Q: What does r²SCAN+rVV10 give for Cs2TlI3 (space group Immm)?
A: The volume per atom is 51 Å3/atom.

Task: estimate the r²SCAN result for Np2Pt2In (space group P4/mbm).
Answer: electric field gradient V_zz at In 8.29 ×10²¹ V/m², η of the EFG at In 0.00, In quadrupolar coupling magnitude 155 MHz and highest NQR transition frequency for In 25.8 MHz

Q: What does r²SCAN give for Hf4Co2IrCu (space group R-3m)?
A: The modulus of rigidity (G) is 74.5 GPa, the Young's modulus is 194 GPa, the Poisson's ratio ν is 0.30, the volumetric mass density is 13.7 g cm⁻³, the hydrostatic bulk modulus is 164 GPa and the Ranganathan–Ostoja-Starzewski anisotropy index is 0.09.

Task: estimate the r²SCAN result for La2HfPd9 (space group P4/mmm).
Answer: occupation n_5d per La atom 2.2, barycentre of the filled part of the La 5d band referenced to the Fermi energy -3.08 eV, occupation n_4f per La atom 0.3, barycentre of the filled part of the La 4f band referenced to the Fermi energy -2.64 eV, occupation n_5d per Hf atom 2.7 and barycentre of the filled part of the Hf 5d band referenced to the Fermi energy -3.38 eV

Q: What does r²SCAN give for TiTaGaC (space group P-6m2)?
A: The DOS(E_F) is 0.29 per eV per atom.

Q: What does r²SCAN+U give for K3NiPd3O8 (space group C2/m)?
A: The VB1–VB2 splitting in the spin channel of the VBM is 0.10 eV.

Task: estimate the r²SCAN+rVV10 result for Li3YI6 (space group C2).
Answer: stiffness coefficient c44 8.3 GPa, stiffness coefficient c55 8.1 GPa, stiffness coefficient c66 12.3 GPa, stiffness coefficient c15 1.0 GPa, stiffness coefficient c25 -1.0 GPa and stiffness coefficient c35 -1.0 GPa

Q: What does r²SCAN give for Mg2Ag6Zn (space group P42/mnm)?
A: The occupation n_4d per Ag atom is 9.9, the barycentre of the filled part of the Ag 4d band referenced to the Fermi energy is -5.15 eV, the occupation n_3d per Zn atom is 10 and the barycentre of the filled part of the Zn 3d band referenced to the Fermi energy is -7.66 eV.

Q: What does r²SCAN give for TaRh8 (space group I4/mmm)?
A: The formation enthalpy is -0.3 eV/atom.

Q: What does r²SCAN give for the 99Ru Mössbauer spectrum of Y4RuCu (space group C2/c)?
A: The isomeric shift of ruthenium referred to Ru metal is 0.20 mm/s, the e²qQ for Ru is 1.02 mm/s, the electric field gradient V_zz at Ru is 13.2 ×10²¹ V/m² and the η of the EFG at Ru is 0.66.

Task: estimate the r²SCAN+rVV10 result for SbOSe (space group C2).
Answer: modulus of rigidity (G) 13.1 GPa, Young's modulus 33.0 GPa, Poisson's ratio ν 0.26, volumetric mass density 5.66 g cm⁻³, hydrostatic bulk modulus 19.8 GPa and Ranganathan–Ostoja-Starzewski anisotropy index 2.8

Task: estimate the r²SCAN result for NaTmS2 (space group R-3m).
Answer: stiffness coefficient c11 122 GPa, stiffness coefficient c12 29.9 GPa, stiffness coefficient c13 25.2 GPa, stiffness coefficient c33 76.8 GPa, stiffness coefficient c44 29.4 GPa and stiffness coefficient c14 5.4 GPa

Q: What does r²SCAN give for Sr2PtAu3Zn4 (space group P-4m2)?
A: The electric field gradient V_zz at Sr is 0.61 ×10²¹ V/m², the η of the EFG at Sr is 0.72, the Sr quadrupolar coupling magnitude is 4.50 MHz and the highest NQR transition frequency for Sr is 0.718 MHz.

Task: estimate the r²SCAN result for KPaWO6 (space group Imma).
Answer: conduction-band effective mass 1.00 mₑ

Q: What does r²SCAN give for RbSrBO3 (space group P63/mmc)?
A: The computed minimum vertical gap between the valence and conduction bands is 3.76 eV.

Q: What does r²SCAN+rVV10 give for Ga2SnBi2 (space group P4/mbm)?
A: The density of states at the Fermi level with spin-orbit coupling is 0.50 per eV per atom.

Q: What does r²SCAN give for ZrAgZn11 (space group C2/m)?
A: The volume per atom is 15 Å3/atom.

Q: What does r²SCAN+U give for MnFe3(PO4)4 (space group Pc)?
A: The nearest-neighbour P–O distance is 1.51 Å, the nearest-neighbour Mn–O distance is 1.87 Å and the nearest-neighbour Fe–O distance is 1.92 Å.

Q: What does r²SCAN give for Sc3Pd7 (space group C2/m)?
A: The plasma frequency is 3.61 eV, the root-mean-square Fermi velocity is 4.78 ×10⁵ m/s, the interconnect figure of merit ρλ is 19.8 ×10⁻¹⁶ Ω m², the lowest plasma frequency ω_p is 3.47 eV, the maximum plasma frequency is 3.75 eV and the product of resistivity and electron mean free path along the most favourable axis is 18.6 ×10⁻¹⁶ Ω m².

Task: estimate the r²SCAN+rVV10 result for K2PrSmS4 (space group P2/m) (remark: 4f levels left out).
Answer: energy above the convex hull 2 meV/atom and volumetric mass density 3.79 g cm⁻³

Task: estimate the r²SCAN result for Sr2Ag3Ga (space group Pmm2).
Answer: mean Bader effective charge Q_B of Sr 1.39 e, mean Bader effective charge Q_B of Ag -0.76 e and mean Bader effective charge Q_B of Ga -0.51 e

Task: estimate the r²SCAN result for ScTiGa6 (space group P4/mmm).
Answer: modulus of rigidity (G) 32.0 GPa, Young's modulus 86.3 GPa, Poisson's ratio ν 0.35, volumetric mass density 6.59 g cm⁻³, hydrostatic bulk modulus 94.3 GPa and Ranganathan–Ostoja-Starzewski anisotropy index 0.31

Q: What does r²SCAN give for Cr4O2SeS (space group Pm)?
A: The net magnetic moment μ is 0.0 μB/atom.

Task: estimate the r²SCAN result for TaNi14Al (space group P4/mmm).
Answer: net magnetic moment μ 0.4 μB/atom